| formula | symmetry | case | functional | remark | result |
|---|---|---|---|---|---|
| Ta(CH3)Cl adsorbed on Al-terminated Al3Ta(110) | - | - | rev-vdW-DF2 | - | q_ads (Bader) -0.30 e; ΔΦ (after minus before adsorption) at one adsorbate per 1.4 nm² 0.39 eV; wavenumber of the stiffest harmonic adsorbate mode 2988 cm^-1 |
| Nb_W point defect in suspended monolayer 2H-WSe2 | - | - | r²SCAN+rVV10 with spin–orbit coupling | depends on the cell's size; a carrier spreads over the cell; such values missed their lab check | (0/−) acceptor level above the valence band 0.40 eV; (0/−) acceptor level below the conduction band 1.01 eV; (0/-1) transition level referenced to vacuum -4.69 eV |
| aqueous conversion of [TiO(C2H3O2)(H2O)4]⁺ (distorted pentagonal bipyramidal, singlet, ligand bound by 2 carboxyl O) to [Ti(C2H3O2)(OH)2(H2O)2]⁺ (octahedral, singlet, ligand bound by 2 carboxyl O) | - | balanced by liquid water; ligand, in any protonation state: acetate | PBE0-D3(BJ)/SMD//B3LYP-D4 with no outer waters | not checked against measurements | standard Gibbs energy change at 25 °C -6.3 kJ/mol |
| Ru | #194 | Mo substituting for Ru at the I1 intrinsic stacking fault on (0001) | r²SCAN | this method missed its lab check; the reference site may not be converged | Δγ per 1% of sites (dilute random solution estimate) -2.5 mJ/m² |
| cuprite (Cu2O) | - | Er substituting for Cu, Δμ_Er = 0 eV, Δμ_Cu = 0 eV, relative to the elemental phases | r²SCAN with HSE06 band edges | not converged with the cell's size; the guest's 4f shell is frozen; not checked against measurements | formation energy in the +2 charge state with the Fermi level at the valence band maximum -5.20 eV; formation energy in the +1 charge state with the Fermi level at the valence band maximum -3.68 eV; formation energy in the 0 charge state with the Fermi level at the valence band maximum -1.85 eV; formation energy ΔEf with the Fermi level at the center of the bandgap -3.17 eV |
| cell of 16 MgO formula units in the NaCl structure with 6 Be substituting for Mg | - | minimum-energy configuration among those sampled, fully optimized, P1 symmetry, a ≤ b ≤ c in pseudocubic notation | LDA | the same calculation in r2SCAN+rVV10 missed its lab check; the rock-salt cell is probably only metastable; the rock-salt cell is far from its ideal form | a-axis soft-mode frequency 443 cm^-1; soft-mode frequency (E ∥ b) 638 cm^-1; soft phonon frequency for polarization along c 177 cm^-1; a-axis soft-mode contribution normalized to the a-axis ionic dielectric constant 0.05; relative contribution of the soft mode to the lattice dielectric constant along b 0.10; soft-mode dielectric strength normalised to the sum over all polar phonons (E ∥ c) 0.18 |
| amorphous phase of In-Ga-Zn-O with 5:1:3 cation stoichiometry | - | In atom (with a share of the trapped electrons; neighbours O at 2.15, 2.26, 2.29, 2.38 and 2.65 Å; nearest metal In at 3.04 Å; 4.92 Å from the defect) at an O vacancy holding one H (charge -1; as H on metal; the missing O was bonded to 3 In and 1 Zn; nearest metals In at 1.7 Å, Zn at 2.1 Å, In at 2.5 Å, In at 2.6 Å and In at 3.4 Å) | LAK ΔSCF on r²SCAN geometries | not checked against measurements; a learned potential made the glass; it may ionize in a larger cell; metals trap two of the electrons, and in HSE06 such forms are almost never as stable as charge +1; without the cell's charged background, about 0.2 eV higher per unit of positive charge | In 3d core-level shift (CLS) from the mean In binding energy in the pristine film -0.20 eV |
| Gd in place of Al at the 180° domain wall on (21-30) in wurtzite AlN | - | an IDB* with a kink every 2½ cells, whose step moves those kinks, charge 0, one defect per 82 Å² of wall | r²SCAN on r²SCAN+rVV10 geometries | not checked against measurements | barrier to the wall stepping through the defect in the more favourable direction 0.802 eV; ΔE‡ of the domain-wall step through the defect, harder direction 0.840 eV; ΔE_barrier for the DW to pass the defect, overall, easier direction 1.179 eV; overall activation energy for the domain wall to cross the defect, harder direction 1.207 eV; domain-wall motion barrier without the defect, for the same wall area 1.027 eV |
| clean TiN(100) | - | full inhibitor layer of pivalic acid (bound by tBuCOOH → C5H9O2* + ½ H2), 3.9 molecules per nm² in a 1.78 nm² surface cell | optB88-vdW//r²SCAN+rVV10 | r2SCAN+rVV10 missed its lab check on layers' densities and losses; its electronic state is in doubt | total reaction energy of the layer divided by its number of molecules -2.37 eV; reaction energy for refilling the vacancy left by the most weakly bound molecule -0.93 eV |
| Si0.5Ge0.5(100)-2×1 with one H saturating the dangling bond of each dimer atom | - | etch step (*Ge)2(*SiH)GeH + NF2(g) → (*Ge)2(*SiH)Ge• + NHF2(g) (NF2• taking H), supercell cross-section 1.22 nm² | HSE06-D3(BJ)//r²SCAN+rVV10 with a ωB97M-V cluster correction | r2SCAN+rVV10 missed its lab check on barriers; one random arrangement of the alloy; semilocal DFT tends to lower or remove radicals' barriers | reaction barrier measured from the adsorbed initial state 0.53 eV; ETS (relative to separated reactants) 0.41 eV; Ea,rev (from adsorbed products) 0.82 eV; maximum energy increase from any state to any later state along the reaction path, counting desorption 0.53 eV |
| beryllium-doped wurtzite ZnO (25% of cation sites) | - | (0001) film, biaxial strain ε = -3%, one Zn36Be12O48 quasirandom cell, no domain walls | r²SCAN+rVV10 | functionals disagree widely | clamped-ion term e33^(0) -0.71 C/m²; ion-relaxation contribution to e33 1.14 C/m² |
| one Cl atom replacing one O atom in amorphous In-Zn oxide (In:Zn atomic ratio 1:1) | - | O site with d(O–Zn) = 1.97 Å and d(O–In) = 2.17, 2.17, 2.22 Å in the defect-free cell, εF at CBM, μ = ½E(Cl2) and ½E(O2) | r²SCAN | a learned potential made the glass; not checked against measurements; one site in one model | E_f (q = +1) 1.09 eV |
| hydrogenated amorphous silicon carbon nitride (SiCN:H) with 39 at.% H (model composition Si36N22C28H54) | - | one Ar atom, at the bottleneck in one glass model, encircled by 12 Si, 5 C and 7 N atoms, centred 1.4 Å from the closest atom of the undistorted host, tightest contact 2.29 Å from guest Ar to host H | r²SCAN+rVV10 | the glass is a bond-switching model | length of the activated jump 6.8 angstrom; max net atomic shift over the hop (glass atoms only) 0.3 angstrom; diffusion barrier of that individual hop from its less stable site, with coarser settings 1.80 eV; saddle-point energy of that single hop relative to its lower-energy endpoint (lower-precision settings) 2.00 eV |
| an intermediate of the gas-phase silylation IrCp(CO)2 + SiH4 → Ir(SiH3)(CO)2 + CpH | - | singlet, whose only reacting bonds are the old Ir-C and the new Ir-Si | r²SCAN-D4//ωB97X-D3(BJ) | not checked against measurements | ΔH_298 with respect to the isolated reactants 3.6 kJ/mol |
| SiH2(NEt2)2 adsorbed on α-cristobalite SiO2(101) with 4.9 Si-CH3 per nm² | - | associative (non-dissociative) adsorption at 0.61 nm⁻² | ωB97M-V//r²SCAN+rVV10 | not checked against measurements | binding energy to the surface (negative if bound) -0.68 eV |
| N_O accompanied by added H near the interface of an a-SiO2 layer on a-InGaZnO4 (model #2) | - | d_int = 1.8 Å (in a-SiO2, from interface #1) | HSE | one site in one model; the passivant doesn't stay bonded at the defect | M_tot (spin) for charge state +1 1 μB; largest atomic Hirshfeld spin population, on N, charge state +1 0.76 μB |
| bare Mo(110) | - | reaction SiH3(NiPr2) → SiH2(NiPr2)* + H* (SiH3(NiPr2) = (diisopropylamino)silane) at a full inhibitor layer of butanethiol (bound by BuSH → C4H9S* + ½ H2; 5.9 per nm²), less one molecule per cell,, 1.54 nm² cell, gas at 10 Pa | transition-state theory on rev-vdW-DF2//r²SCAN+rVV10 | not checked against measurements; from a constrained structure, not a true saddle; the top may be a constrained point on the way into the layer; with estimated vibrations | Arrhenius activation energy at 250 °C, relative to the adsorbed state 1.40 eV; log10 of the first-order rate constant for reaction of the adsorbed species, in s⁻¹, at 250 °C -1.4; log10 of the reactive sticking coefficient at 250 °C -16.1 |
| first intermediate in the aqueous cleavage of the Si-O bond of SiH2(OSiH3)-OSiH3 (a cluster model of hydrogen silsesquioxane) by HF with H3O⁺ | - | 3 further explicit waters, etchant at 1 mol/L, its parts already together, associative path; at this point: adduct | ωB97M-V/SMD//B3LYP-D4 | - | Si-O WBO (bond to leaving group) 0.49; partial charge on the central Si from IAO population analysis 1.35 e; IAO partial charge of the leaving oxygen atom -0.96 e; Si-F Wiberg bond order (new bond) 0.39 |
| cation-codoped polar orthorhombic HfO2 containing Sc (3.12% of cation sites) and Nb (3.12% of cation sites) | - | cell and ions relaxed to zero stress, single Hf30ScNbO64 SQS cell | r²SCAN | - | one third of the trace of the static dielectric tensor at fixed strain 22.2; κ along the long axis a (static, fixed strain) 19.7; ε22(0), electronic plus ionic, at fixed strain 24.3; static dielectric constant along the polar c axis at fixed strain 22.7 |
| monoclinic HfO2 | #14 | Mn_Hf defect, lowest-energy structure taken separately for each charge | DD-r²SCAN | not checked against measurements | V_rel (q = -1, EF = VBM) 0.4 Å³; relaxation volume ΔV_rel of the -1 charge state, Fermi energy at the conduction band edge -0.8 Å³ |
| epitaxial Pd strained to the in-plane lattice of Os(0001) | - | - | r²SCAN+rVV10 | this method missed its lab check on wetting | Eb per atom at 1 ML vs. free atoms (positive = bound) 5.00 eV; energy per film atom to move the first monolayer from on top of the substrate to just below its top layer 1.27 eV |
| amorphous In-Ga-Zn oxide (In:Ga:Zn = 2:1:2) | - | O atom (bonded to 3 In and 1 Zn; 3.78 Å from the defect) at interstitial H (charge -1; as a hydroxyl; nearest metals Ga at 2.3 Å, In at 2.4 Å, In at 2.6 Å, Zn at 2.7 Å and In at 2.9 Å) | HSE06 on r²SCAN geometries | such values missed their lab check; a learned potential made the glass; metals trap two of the electrons, and in HSE06 such forms are almost never as stable as charge +1 | ¹⁷O C_Q 2.83 MHz |
| bare (110) surface of rutile GeO2 | - | etch step *Ge + *OH + HF(g) → *Ge-F + H2O(g) (HF turning OH into H2O; once the site has reacted with 1 HF), 1.07 nm^2 surface supercell | r²SCAN+rVV10 | not checked against measurements; sensitive to the slab's thickness | adsorption energy before reaction (negative if bound) -0.65 eV; net reaction energy including product desorption, relative to the separated reactants 1.52 eV; lowest reaction energy found among the sites, separated reactants to separated products 0.26 eV; reaction energy before product desorption, relative to the separated reactants -0.64 eV |
| NiAl intermetallic | #221 | V_Ni defect | RPBE + dilute-defect thermodynamics | the same calculation in r2SCAN missed its lab check on diffusion in compounds | Arrhenius formation energy at 300 °C at exact stoichiometry 0.61 eV; effective defect formation energy E_f,eff from the local Arrhenius slope of concentration at 300 °C, off-stoichiometric with 0.2 at.% excess Al 0.00 eV; effective defect formation energy E_f,eff from the local Arrhenius slope of concentration at 300 °C, off-stoichiometric with 0.2 at.% excess Ni 0.92 eV |
| reaction NiCp2* + H* → Ni(Cp)* + CpH* on Ni/Si-terminated NiSi(111) | - | - | harmonic transition-state theory on optB88-vdW//rev-vdW-DF2 | the same calculation in rev-vdW-DF2 missed its lab check on barriers; the surface itself rearranges; the saddle is only one stage's, and another may be higher; DFT didn't follow the whole path | log10 of the forward rate constant in s⁻¹ at 200 °C, per site at unit coverages -6.1; log10 of the forward rate constant in s⁻¹ at 300 °C, per site at unit coverages -2.8; log10 of the forward rate constant in s⁻¹ at 400 °C, per site at unit coverages -0.5; log10(k_rev/s⁻¹) at 300 °C, per site at unit coverages -20.2 |
| formation of surface-bound cyclopentadienyl and SiCl2 from adsorbed cyclo[CH(SiCl2)CHCHCHCH] on the Si termination of tetragonal MoSi2(112) | - | - | harmonic transition-state theory on RPBE//rev-vdW-DF2 | the surface itself rearranges | log10 k_fwd (s⁻¹) at 200 °C 2.3; log10 k_fwd (s⁻¹) at 300 °C 4.4; log10 k_fwd (s⁻¹) at 400 °C 5.8; log10(k_rev/s⁻¹) at 300 °C, per site at unit coverages 5.6 |
| single O-for-B substitution adjacent to adsorbed atomic hydrogen in a monolayer of hexagonal BN in vacuum | - | - | dielectric-dependent range-separated hybrid r²SCAN | the same atoms are lower as another defect; the conduction band edge is a weakly bound state; such values missed their lab check | (+/0) donor level below the conduction band 6.90 eV; (0/−) acceptor level below the conduction band 2.50 eV |
| e + IrH2F → F + IrH2+ + 2e (dissociative ionization, gas phase) | - | - | r²SCAN-D4//ωB97X-D3(BJ) | not checked against measurements | reaction threshold energy from thermochemistry at 0 K 12.98 eV |
| reaction Al(CH3CH(CH2)CH3)3* + Ti(N(CH3)2)2Cl2* → Al(CH3CH(CH2)CH3)3Cl* + Ti(N(CH3)2)2Cl* on Al-terminated γ-TiAl(110) | - | - | RPBE//rev-vdW-DF2 | this method puts whole depositions too far uphill | reaction energy E_rxn, non-interacting separate adsorbates -0.36 eV |
| NiCl2 bulk phase | R-3m | etch reaction NiCl2(s) + HI(g) → NiClI(g) + HCl(g) | ωB97M-V//r²SCAN+rVV10 | only r2SCAN+rVV10 has a lab check's verdict | ΔE_rxn per atom removed (overall reaction) 2.44 eV |
| zirconium-substituted P21/c HfO2 (25% of cation sites) with the dopants filling adjacent cation planes in turn, the planes stacked along the polar phase's b axis | - | Hf24Zr8O64 cell at its equilibrium lattice parameters | GGA-PBEsol | - | short lattice constant of the pseudocubic cell 5.107 angstrom; intermediate pseudocubic lattice parameter 5.182 angstrom; largest pseudocubic lattice parameter 5.280 angstrom |
| Cl substituting for one Si atom at a depth of 4.2 Å in Si-terminated TaSi2(10-12) | - | - | rev-vdW-DF2 | this method missed its lab check on pure metals | E_sub (Cl from HCl(g) − ½H2(g), Si to Si(s)) 3.12 eV |